alpha-MnTe2O5 / r²SCAN+U / CBM effective mass: 0.58 m_0
AgP2O6 (space group Cmcm) / HSE06 / maximum magnitude of the atomic-sphere moment μ(Ag): 0.58 μ_B
PtSBr2 (space group P-1) / r²SCAN+rVV10 / shortest Pt–S bond length: 2.25 Å / shortest S–Br bond length: 2.26 Å / shortest Pt–Br bond length: 2.51 Å
GaPtZr2 (space group P2_1/m) / r²SCAN / cell volume per atom: 19.4 Å³/atom
Ga8In3Ba3 (space group Immm) / r²SCAN / orbital-resolved DOS at EF for Ba 5d (eV⁻¹ per Ba atom): 0.36 / orbital-resolved DOS at EF for In 5s (eV⁻¹ per In atom): 0.12 / orbital-resolved DOS at EF for In 5p (eV⁻¹ per In atom): 0.29 / orbital-resolved DOS at EF for Ga 4s (eV⁻¹ per Ga atom): 0.057 / orbital-resolved DOS at EF for Ga 4p (eV⁻¹ per Ga atom): 0.25
Cu2K2Cl5 (space group Ima2) / HSE06 / theoretical bandgap: 0.00 eV
Ba2AuGe (space group P21/m) / r²SCAN / ρλ figure of merit along the worst transport axis: 69.6 ×10⁻¹⁶ Ω m²
C9H10CuN6O (space group P-1) / r²SCAN+rVV10 / magnetization: 0.046 T